Simulation summary

## CuCl(110) [F-43m]/LaAlO3(110) [Pm-3m]
r2SCAN+rVV10 with HSE06 band edges results
valence-band offset (film minus the substrate): 2.73 eV
conduction-band offset (film minus the substrate): 0.222 eV

## In0.875Ga0.125As/In0.1875Al0.8125As0.5625Sb0.4375 on In0.625Al0.375As(001)
HSE06 with spin–orbit coupling results
conduction-band offset (second layer minus the first layer): 1.12 eV
valence-band offset (first layer minus the second layer): 0.0753 eV
computed band gap of the first layer: 0.362 eV
computed band gap of the second layer: 1.55 eV

## In0.5625Al0.125Ga0.3125As/In0.25Al0.75As heterostructure on a (001) InP substrate
HSE06 with spin–orbit coupling results
conduction-band offset (second layer minus the first layer): 0.721 eV
valence-band offset (first layer minus the second layer): 0.261 eV
computed band gap of the first layer: 0.771 eV
computed band gap of the second layer: 1.75 eV

## MgO(100) [Fm-3m] covered by PtGe2(101) [Pnnm], fit 2
r2SCAN+rVV10 results
remark: this method failed a lab check: work of separation
separation work: 0.727 J m-2

## Ta/InGaAs2(001) metal-semiconductor junction
DFT-r2SCAN results
specific interfacial energy: 0.168 J m-2

## MgO(100) [Fm-3m] covered by Sc3InN(100) [Pm-3m]
r2SCAN+rVV10 results
remark: this method failed a lab check: work of separation
separation work: 0.700 J m-2

## Al2O3(01-12) [R-3c]/BaSi2O5(100) [Pnma]
r2SCAN+rVV10 with HSE06 band edges results
valence-band offset (film minus the substrate): 1.15 eV
conduction-band offset (film minus the substrate): 2.67 eV

## Ga2O3(100) [C2/m] covered by Rh(100) [Fm-3m]
r2SCAN+rVV10 results
shortest distance across the interface: 2.33 angstrom
potential step due to the interface dipole: 0.571 eV

## CaO(100) [Fm-3m] covered by Zr2Si(001) [I4/mcm]
r2SCAN+rVV10 results
remark: this method failed a lab check: work of separation
separation work: 1.22 J m-2

## SrS(100) [Fm-3m] covered by LaS(100) [Fm-3m]
r2SCAN+rVV10 results
shortest distance across the interface: 2.96 angstrom
potential step due to the interface dipole: -0.00634 eV

## Dy(0001) [P6_3/mmc]/MgF2(100) [P4_2/mnm]
r2SCAN+rVV10 with HSE06 band edges results
remark: this method failed a lab check: a barrier's change between two metals on one substrate; 4f levels left out
Schottky barrier to the conduction band: 1.93 eV
Schottky barrier to the valence band: 7.70 eV

## BeO(0001)A [P6_3mc]/MoS2(0001) [R3m]
r2SCAN+rVV10 with HSE06 band edges results
valence-band offset (film minus the substrate): -1.87 eV
conduction-band offset (film minus the substrate): 6.32 eV

## ZrSi2/BeTe(001) metal-semiconductor junction
DFT-r2SCAN results
specific interfacial energy: 0.250 J m-2

## Mo(100) [Im-3m]/Ba2PdF6(100) [Cmce]
r2SCAN+rVV10 with HSE06 band edges results
remark: this method failed a lab check: a barrier's change between two metals on one substrate
Schottky barrier to the conduction band: 1.19 eV
Schottky barrier to the valence band: 2.83 eV

## InF3(0001) [R-3c] covered by V2AlC(0001) [P6_3/mmc]
r2SCAN+rVV10 results
remark: this method failed a lab check: work of separation
separation work: 2.44 J m-2

## Pt(110) [Fm-3m]/MoO3(100) [Pnma]
r2SCAN+rVV10 with HSE06 band edges results
remark: this method failed a lab check: a barrier's change between two metals on one substrate
Schottky barrier to the conduction band: 0.268 eV
Schottky barrier to the valence band: 2.94 eV

## P63/mmc Ti(10-11) on F-43m SiGe(110)
r2SCAN+rVV10 results
shortest distance across the interface: 2.42 angstrom
potential step due to the interface dipole: -0.782 eV

## InGaAs2(100) [P-4m2] [zincblende (110)] covered by NaBr(110) [Fm-3m], fit 2
r2SCAN+rVV10 results
separation work: 0.677 J m-2
shortest distance across the interface: 2.85 angstrom
potential step due to the interface dipole: -0.836 eV

## CaS(100) [Fm-3m] covered by Y2C3(100) [I-43d]
r2SCAN+rVV10 results
shortest distance across the interface: 2.54 angstrom
potential step due to the interface dipole: 0.395 eV

## InGaAs2(100) [P-4m2] [zincblende (110)] covered by YSi2(001) [I4_1/amd]
r2SCAN+rVV10 results
remark: this method failed a lab check: work of separation
separation work: 0.938 J m-2

## AlAs/GaAs0.5625Sb0.4375 heterostructure on a (001) GaAs substrate
HSE06 with spin–orbit coupling results
conduction-band offset (second layer minus the first layer): 0.0895 eV
valence-band offset (first layer minus the second layer): -1.20 eV
computed band gap of the first layer: 1.97 eV
computed band gap of the second layer: 0.866 eV

## Y5Si3(0001) [P6_3/mcm]/La2O2S(0001) [P-3m1]
r2SCAN+rVV10 with HSE06 band edges results
remark: this method failed a lab check: a barrier's change between two metals on one substrate
Schottky barrier to the conduction band: 0.715 eV
Schottky barrier to the valence band: 3.37 eV

## HfB (space group Cmcm)
DFT-r2SCAN results
ρ: 12.19 g/cm^3
E_compound − E_competing phases: 21 meV atom⁻¹
cohesive energy: 7.09 eV/atom
Fermi-level density of states: 0.39 per eV per atom
experimental value: HfB (cubic, Fm-3m): density = 12.8 g/cm³ (theoretical density)

## Te(10-10) [P3_121] covered by SrO(100) [Fm-3m]
r2SCAN+rVV10 results
separation work: 0.443 J m-2
shortest distance across the interface: 2.24 angstrom
potential step due to the interface dipole: -1.59 eV